crystal; space group; case; theory; remark; formation enthalpy [eV]
LiNbIrAl; F-43m; neutral Li vacancy, 32-atom cell, from the pure elements; r2SCAN meta-GGA; doubtful; 0.90
Nb2Al; I4/mcm; neutral Nb vacancy, 24-atom cell, Nb-rich; MS-B86bl; -; 3.01
In3PAsSb; P-4m2; neutral indium on the arsenic site (In_As), 24-atom cell, μi = μi(pure element); SevenNet-0 (machine-learned potential); -; 1.30
HfTa2MoC4; I-4m2; neutral hafnium vacancy defect (Vac_Hf), 32-atom cell, μi = μi(pure element); r2SCAN+SOC; -; 4.58
LaCoSb2; P4/nmm; neutral Sb vacancy (8-fold site), 32-atom cell, from the pure elements; r2SCAN meta-GGA; -; 1.13
Ca2RhAl3; R-3m; neutral aluminum vacancy defect (Vac_Al), 24-atom cell, μi = μi(pure element); HSE06 hybrid DFT; doubtful: it includes the strain energy of another functional's geometry; 1.68
Sc8C3Se4O; R-3m; neutral scandium vacancy defect (Vac_Sc) (next to 3 C), 32-atom cell, μi = μi(pure element); DFT (PBEsol); -; 5.29
CuMnGaS3; P1; neutral copper on the gallium site (Cu_Ga), 36-atom cell, μi = μi(pure element); DFT (PBEsol); -; 1.26
Sc2ZrIr9; P4/mmm; neutral iridium vacancy defect (Vac_Ir) (site 1 of 4), 24-atom cell, μi = μi(pure element); HSE06 hybrid DFT; doubtful: it includes the strain energy of another functional's geometry; 2.98
Sc3GeN2; P63/mmc; neutral Sc vacancy (3-fold site), 36-atom cell, from the pure elements; PET-OMat-S (machine-learned potential); -; 3.70
CdHg2S3; I-4m2; neutral mercury vacancy defect (Vac_Hg), 30-atom cell, μi = μi(pure element); SevenNet-0 (machine-learned potential); -; 1.94
Ga2Al2NP3; R3m; neutral nitrogen vacancy defect (Vac_N), 32-atom cell, μi = μi(pure element); PET-OMat-S (machine-learned potential); -; 2.15
HfGe3O8; C2/m; neutral interstitial hydrogen atom (H_i), 36-atom cell, μi = μi(pure element); vdW-DF2; doubtful: it includes the strain energy of another functional's geometry; 1.88
Pd6InSb; P4/mmm; neutral indium on the antimony site (In_Sb), 32-atom cell, μi = μi(pure element); HSE06 hybrid DFT; doubtful: it includes the strain energy of another functional's geometry; 0.08
Ba2Ga3Si; Fmmm; neutral Ga vacancy (site 1 of 2), 24-atom cell, from the pure elements; r2SCAN meta-GGA; -; 2.02
TiNi4Au; F-43m; neutral titanium vacancy defect (Vac_Ti), 24-atom cell, μi = μi(pure element); DFT (PBEsol); -; 4.79